DFT results

Task: estimate the HISS result for vacant O site near the boundary between non-crystalline SiO₂ and non-crystalline InGaZnO₄ (model 2) (at a depth of 2.1 Å in amorphous InGaZnO₄ from interface 2, with 1 Ga, 2 In and 1 Zn nearest neighbors) (remark: one site in one model; one charge is only metastable; not converged with the cell's size; a charge may be bound only by the small cell; a lower structure may be missing; the same calculation in HSE06 missed its lab check).
Answer: thermodynamic transition level ε(+2/+1) relative to the valence band maximum of amorphous InGaZnO₄ 5.13 eV

Q: What does TASK give for V_O with added Se near the a-Al₂O₃/a-InGaZnO₄ interface (0.6 Å from interface 1 on the amorphous Al₂O₃ side) (remark: one site in one model; includes a wider rearrangement of the stack; the same calculation in HSE06 missed its lab check)?
A: The thermodynamic transition level ε(+2/0) relative to the valence band maximum of amorphous InGaZnO₄ is 1.23 eV.